At the r²SCAN level, a neutral Cd vacancy (next to 4 S) in MgCd2S2Te [P3m1] (24-atom cell) shows an average outward breathing displacement of the defect's nearest neighbours of -0.021 Å and a largest displacement magnitude among host-lattice atoms of 0.193 Å. At the r²SCAN level, a neutral La-on-Al antisite (6-fold site) in LaY2Cu2Al7 [C2/m] (36-atom cell) shows an average outward breathing displacement of the defect's nearest neighbours of 0.164 Å and a largest displacement magnitude among host-lattice atoms of 0.166 Å. At the r²SCAN level, a neutral As vacancy (site 1 of 3) in La4As3Se [P2/c] (32-atom cell) shows an average outward breathing displacement of the defect's nearest neighbours of 0.054 Å and a largest displacement magnitude among host-lattice atoms of 0.058 Å. At the r²SCAN level, the point defect $\mathrm{V_{Nb}}$[0] (next to 2 Nb and 6 Ta) in Ta$_{13}$Nb$_{3}$ [Amm2, orthorhombic] (supercell of 32 atoms) shows an average outward breathing displacement of the defect's nearest neighbours of -0.154 Å and a largest displacement magnitude among host-lattice atoms of 0.166 Å. At the r²SCAN+rVV10 level, a neutral Te vacancy (next to 3 Mo) in WMoSe2Te2 [Pmm2] (24-atom cell) shows an average outward breathing displacement of the defect's nearest neighbours of -0.074 Å and a largest displacement magnitude among host-lattice atoms of 0.106 Å. According to r²SCAN, the point defect $\mathrm{W_{Mo}}$[0] in TaVW$_{4}$Mo$_{2}$ [P$\bar{4}$m2, tetragonal] (supercell of 32 atoms) has an average outward breathing displacement of the defect's nearest neighbours of 0.001 Å and a largest displacement magnitude among host-lattice atoms of 0.007 Å. At the r²SCAN level, the point defect $\mathrm{V_{Si}}$[0] (site 2 of 2) in TaTi$_{3}$Si$_{2}$Ge$_{2}$ [Pmm2, orthorhombic] (supercell of 32 atoms) shows an average outward breathing displacement of the defect's nearest neighbours of -0.054 Å and a largest displacement magnitude among host-lattice atoms of 0.208 Å. At the r²SCAN level, the point defect $\mathrm{V_{O}}$[0] (site 2 of 3) in NbTi$_{3}$O$_{8}$ [Immm, orthorhombic] (supercell of 36 atoms) shows an average outward breathing displacement of the defect's nearest neighbours of 0.335 Å and a largest displacement magnitude among host-lattice atoms of 0.394 Å. At the r²SCAN level, the point defect $\mathrm{V_{Pd}}$[0] (site 2 of 5) in ZrTiPd$_{14}$ [P4/mmm, tetragonal] (supercell of 32 atoms) shows an average outward breathing displacement of the defect's nearest neighbours of -0.019 Å and a largest displacement magnitude among host-lattice atoms of 0.027 Å. At the r²SCAN level, the point defect $\mathrm{V_{Pt}}$[0] (12-fold site) in MgPt$_{5}$Ga [P4/mmm, tetragonal] (supercell of 28 atoms) shows an average outward breathing displacement of the defect's nearest neighbours of -0.035 Å and a largest displacement magnitude among host-lattice atoms of 0.124 Å. At the GGA-PBEsol level, the point defect $\mathrm{V_{Se}}$[0] (site 2 of 2) in Cd$_{5}$Se$_{3}$Te$_{2}$ [I$\bar{4}$m2, tetragonal] (supercell of 30 atoms) shows an average outward breathing displacement of the defect's nearest neighbours of -0.266 Å and a largest displacement magnitude among host-lattice atoms of 0.853 Å. According to r²SCAN+D3(BJ), the point defect $\mathrm{Te_{Se}}$[0] (6-fold site) in Sb$_{6}$Se$_{2}$Te$_{7}$ [Cm, monoclinic] (supercell of 45 atoms) has an average outward breathing displacement of the defect's nearest neighbours of 0.079 Å and a largest displacement magnitude among host-lattice atoms of 0.087 Å.